DFT-HSE06 gives BiSc2Sb (P3m1) (P3m1 site ordering, fraction of unlike pairs = 12%) a density of states within about 0.4 eV of the Fermi level of 0.148 states/eV per atom.
DFT-r2SCAN predicts that NbHfSe4 (P-3m1) has a density of states within about 0.4 eV of the Fermi level of 0.355 states/eV per atom.
DFT-r2SCAN predicts that In8Cu2AuAg (I4/mmm) has a density of states within about 0.4 eV of the Fermi level of 0.337 states/eV per atom.
DFT-HSE06 gives Ni3RuY4 (I4/mmm) (-0.75% (001) biaxial strain) a density of states within about 0.4 eV of the Fermi level of 0.475 states/eV per atom.
DFT-r2SCAN predicts that W4AgRhAl6 (P-3m1) has a density of states within about 0.4 eV of the Fermi level of 0.338 states/eV per atom.
rev-vdW-DF2 predicts that wurtzite MnS (parallel spin alignment) has a density of states within about 0.4 eV of the Fermi level of 0.548 states/eV per atom, a spin polarisation near the Fermi level of -59.62 % and a largest spin moment on one atom of 4.291 μB. In the lab, MnS (wurtzite, P63mc) shows an ordered moment of 5 μB (for Mn).
AM05 gives Sn2MoZrS8 (C2/m) (+2.4% uniaxial deformation along [100]) a density of states within about 0.4 eV of the Fermi level of 0.476 states/eV per atom.
DFT-r2SCAN gives Nb7C2N5 (Immm) (Immm order with 48% unlike pairs) a density of states within about 0.4 eV of the Fermi level of 0.440 states/eV per atom.
r2SCAN+rVV10 predicts that W4CrNbCN5 (Pm) has a density of states within about 0.4 eV of the Fermi level of 0.305 states/eV per atom, a spin polarisation near the Fermi level of 23.29 % and a largest spin moment on one atom of 2.477 μB.
AM05 gives Mn3ScS4 (R-3m) a density of states within about 0.4 eV of the Fermi level of 0.454 states/eV per atom and a largest spin moment on one atom of 3.950 μB.
vdW-DF3-opt1 predicts that SnZnTi6 (P4/mmm) (-1% uniaxial deformation along [001]) has a density of states within about 0.4 eV of the Fermi level of 1.344 states/eV per atom.
DFT-r2SCAN gives Bi2HgAgSr2 (P3m1) (+0.75% (0001) biaxial strain) a density of states within about 0.4 eV of the Fermi level of 0.230 states/eV per atom, an energy relative to the unstrained cell of 0.994 meV/atom and a mean in-plane stress, positive in tension of 0.645 GPa.
HLE17 gives Ba2CuNi3P8 (P-4m2) a density of states within about 0.4 eV of the Fermi level of 0.320 states/eV per atom.
r2SCAN-L gives Cu4AuAg (C2/m) a density of states within about 0.4 eV of the Fermi level of 0.278 states/eV per atom.
DFT-r2SCAN predicts that TiRhP (Pnma) (on the lattice of ZrRhP) has a density of states within about 0.4 eV of the Fermi level of 0.435 states/eV per atom.
DFT-PBEsol gives Pt3AgAu (Cm) (R3m order) a density of states within about 0.4 eV of the Fermi level of 0.892 states/eV per atom and an energy relative to the Cm order of 11.80 meV/atom.
rev-vdW-DF2 gives Ti4S5Se2Te (P3m1) (with the lattice vectors of Mo4S5Se2Te) a density of states within about 0.4 eV of the Fermi level of 0.626 states/eV per atom, a spin polarisation near the Fermi level of 3.58 % and a largest spin moment on one atom of 0.212 μB.
DFT (LDA) gives Ga3Mn2 (P4/m) (magnetic ordering: ferromagnetic) a density of states within about 0.4 eV of the Fermi level of 0.641 states/eV per atom, a spin polarisation near the Fermi level of -21.79 % and a largest spin moment on one atom of 2.226 μB.
OFR2 gives Cr10WMo (P-1) a density of states within about 0.4 eV of the Fermi level of 0.755 states/eV per atom.
DFT-PBEsol gives SnAg4SiS6 (Cm) a density of states within about 0.4 eV of the Fermi level of 0.125 states/eV per atom.
DFT-r2SCAN predicts that Bi2Ti3Sb (Cmcm) (with the lattice vectors of Hf3Bi2Sb) has a density of states within about 0.4 eV of the Fermi level of 0.799 states/eV per atom.
LDA+SOC predicts that Zr4S2Se5Te (P3m1) (-1.5% (0001) biaxial strain) has a density of states within about 0.4 eV of the Fermi level of 0.215 states/eV per atom.
HSE06+D3(BJ) predicts that C20H20AsF6O4S12 (P-1) (at 1 GPa) has a density of states within about 0.4 eV of the Fermi level of 0.059 states/eV per atom.
DFT-PBEsol predicts that Cu3CoPd4O8 (R-3m) has a density of states within about 0.4 eV of the Fermi level of 0.727 states/eV per atom, a spin polarisation near the Fermi level of -3.29 % and a largest spin moment on one atom of 0.191 μB.